Calculated properties

| formula | space group | measured | theory | result |
|---|---|---|---|---|
| MnRhGa2 | P4/mmm | - | DFT (r2SCAN) | density 8.97 g/cm³; E_compound − E_competing phases 66 meV per atom; energy of cohesion 4.01 eV atom⁻¹; Fermi-level density of states 0.37 per eV per atom |
| Mn4FeCo7Zn8 | P1 | - | DFT (r2SCAN) | density 7.92 g/cm³; E_compound − E_competing phases 55 meV per atom; energy of cohesion 3.21 eV atom⁻¹; Fermi-level density of states 0.45 per eV per atom |
| AgAuCF6 | P-1 | - | r2SCAN+rVV10 | density 5.81 g/cm³; E_compound − E_competing phases 54 meV per atom; energy of cohesion 3.76 eV atom⁻¹; Fermi-level density of states 0.09 per eV per atom |
| NiRh4Bi5 | Cmcm | - | r2SCAN+rVV10 | density 12.85 g/cm³; E_compound − E_competing phases 139 meV per atom; energy of cohesion 4.15 eV atom⁻¹; Fermi-level density of states 0.57 per eV per atom |
| MoO | P-1 | - | DFT (r2SCAN) | density 7.72 g/cm³; E_compound − E_competing phases 65 meV per atom; energy of cohesion 5.75 eV atom⁻¹; Fermi-level density of states 0.28 per eV per atom |
| AgF2 | Immm | AgF2 (orthorhombic, Pbca): density = 5.942 g/cm³ | DFT (r2SCAN) | density 5.76 g/cm³; energy of cohesion 2.82 eV atom⁻¹ |
| NiTa2O6 | R3 | - | r2SCAN+U | density 7.94 g/cm³ |
| Rb5K4Pt2C4I5 | C2 | - | r2SCAN+rVV10 | density 3.72 g/cm³; E_compound − E_competing phases 41 meV per atom; energy of cohesion 3.79 eV atom⁻¹ |
| Mg2CoSe3 | Pmm2 | - | r2SCAN+rVV10 | density 4.66 g/cm³; E_compound − E_competing phases 37 meV per atom; energy of cohesion 3.83 eV atom⁻¹; Fermi-level density of states 0.05 per eV per atom |
| Lu2NiO4 | Pbca | - | r2SCAN+U | density 9.57 g/cm³; E_compound − E_competing phases 83 meV per atom |
| Mg3Co2Ru | P-3m1 | - | DFT (r2SCAN) | density 5.32 g/cm³; E_compound − E_competing phases 209 meV per atom; energy of cohesion 3.33 eV atom⁻¹; Fermi-level density of states 0.41 per eV per atom |
| In3WO6 | P-1 | - | DFT (r2SCAN) | density 7.22 g/cm³; E_compound − E_competing phases 31 meV per atom; energy of cohesion 5.06 eV atom⁻¹ |
| Ta5SiC4 | P6_3/mmc | - | DFT-PBEsol | density 13.62 g/cm³; E_compound − E_competing phases 43 meV per atom; Fermi-level density of states 0.36 per eV per atom |
| NiAl3Ge3 | P-3m1 | - | DFT (r2SCAN) | density 4.44 g/cm³; E_compound − E_competing phases 48 meV per atom; energy of cohesion 4.05 eV atom⁻¹; Fermi-level density of states 0.18 per eV per atom |
| ZrSi6 | I4_1/amd | - | DFT (r2SCAN) | density 3.28 g/cm³; E_compound − E_competing phases 322 meV per atom; energy of cohesion 4.77 eV atom⁻¹; Fermi-level density of states 0.53 per eV per atom |
| Cu3NiO6 | P2_1/c | - | r2SCAN+U | density 5.84 g/cm³; E_compound − E_competing phases 93 meV per atom |